{"formula": "CdP2O6N2H6", "sg": "P21, no. 4", "xc": "r2SCAN+D4", "density [g/cm³]": 3.10, "energy above competing phases [meV/atom]": 14}
{"formula": "heazlewoodite (trinickel disulfide)", "xc": "DFT-r2SCAN", "density [g/cm³]": 6.07, "energy above competing phases [meV/atom]": -43, "cohesive energy [eV/atom]": 4.41, "states at Fermi level [per eV per atom]": 0.40, "lab value": "density 5.82 g/cm³ (heazlewoodite, directly measured, natural mineral), cohesive energy 4.3 eV per atom"}
{"formula": "RePt", "sg": "P-6m2, no. 187", "xc": "DFT-r2SCAN", "density [g/cm³]": 21.38, "energy above competing phases [meV/atom]": 191, "cohesive energy [eV/atom]": 6.62, "states at Fermi level [per eV per atom]": 0.81}
{"formula": "Zr7Sn2C6", "sg": "P-3m1, no. 164", "xc": "DFT-r2SCAN", "density [g/cm³]": 6.90, "energy above competing phases [meV/atom]": 41, "cohesive energy [eV/atom]": 7.01, "states at Fermi level [per eV per atom]": 0.23}